| formula | system | method | remark | result |
|---|---|---|---|---|
| α-cristobalite SiO2(101) with 4.9 single silanols per nm² | etch step (*O)3SiF + CHF3(g) → (*O)2SiF2 + *OCHF2 (CHF3 breaking the Si-O back bond), 1.63 nm² cell | r2SCAN+rVV10 | - | barrier ZPE correction (referenced to the adsorbed initial state) -0.05 eV; ZPE(TS) − ZPE(separated reactants) -0.03 eV; zero-point vibrational energy (ZPVE) correction to the pre-reaction adsorption energy 0.02 eV; ZPE(product) − ZPE(separated reactants) 0.04 eV |
| H-terminated Si(100)-(2×1) (one H per dimer atom) | etch step (*Si)2(*SiH)Si(OH) + HF(g) → (*Si)(*SiH)SiF(OH) + *SiH (HF breaking the Si-Si back bond), A_cell = 1.18 nm² | r2SCAN+rVV10 | - | barrier ZPE correction (referenced to the adsorbed initial state) -0.13 eV; ZPE(TS) − ZPE(separated reactants) -0.05 eV; zero-point vibrational energy (ZPVE) correction to the pre-reaction adsorption energy 0.09 eV; ZPE(product) − ZPE(separated reactants) 0.03 eV |
| otherwise clean mixed-dimer InP(001)-(2×4) surface | reaction AsH3(g) + CH3* → AsH2* + CH4(g) (exchange with a surface group; the molecule's H atom bonds to the surface group's C atom, and the rest of the molecule stays on the surface) at a surface In atom, P-H at a neighbouring site, 2.77 nm² periodic surface cell | r2SCAN+rVV10 | - | zero-point vibrational contribution to the activation energy out of the adsorbed precursor state -0.07 eV; ΔZPE of the transition state relative to the separated reactants -0.03 eV; zero-point vibrational energy (ZPVE) correction to the adsorption energy of the reactant before it reacts 0.03 eV; ΔZPE of reaction (separated reactants → separated products) 0.08 eV |
| clean Ge(001)-2×1, with its top layer of Si | reaction PH3(g) → PH2* + H* (dissociative adsorption) at the two atoms of one dimer (bare Si and bare Si), 2.56 nm² cell | r2SCAN+rVV10 | - | zero-point vibrational contribution to the activation energy out of the adsorbed precursor state -0.10 eV; ΔZPE of the transition state relative to the separated reactants 0.00 eV; zero-point vibrational energy (ZPVE) correction to the adsorption energy of the reactant before it reacts 0.10 eV; ZPE contribution to the overall reaction energy, from the separated reactants to the product 0.06 eV |
| 4H-SiC(0001) with all other sites capped by H | reaction H(g) + CH3* → CH4(g) (abstraction by a radical) at a surface Si atom, Si-H at a neighbouring site, 0.98 nm² periodic surface cell | r2SCAN+rVV10 | - | zero-point vibrational contribution to the activation energy out of the adsorbed precursor state 0.06 eV; ΔZPE of the transition state relative to the separated reactants 0.06 eV; zero-point vibrational energy (ZPVE) correction to the adsorption energy of the reactant before it reacts 0.01 eV; ΔZPE of reaction (separated reactants → separated products) 0.20 eV |
| β-Si3N4(0001) with 6.0 NH2 and 6.0 NH per nm² | reaction N-BCl2* + NH3 → N-BCl(NH2)* + HCl (co-reactant's ligand exchange; following N-H* + BCl3 → N-BCl2* + HCl; the grafted B is bonded to one NH of the surface), 1.50 nm² cell | r2SCAN+rVV10 | - | zero-point vibrational contribution to the activation energy out of the adsorbed precursor state -0.04 eV; ΔZPE of the transition state relative to the separated reactants 0.14 eV; zero-point vibrational energy (ZPVE) correction to the adsorption energy of the reactant before it reacts 0.18 eV; ΔZPE of reaction (separated reactants → separated products) -0.03 eV |
| clean Ge(111)-2×2 with adatoms | reaction B2H6(g) → BH3* + BH3(g) (dissociative adsorption; one BH3 stays on the Ge rest atom) at an adatom and the nearest rest atom (bare Ge and bare Ge), 1.66 nm² cell | r2SCAN+rVV10 | the saddle covers only part of the step | zero-point vibrational contribution to the activation energy out of the adsorbed precursor state -0.07 eV; ΔZPE of the transition state relative to the separated reactants -0.04 eV |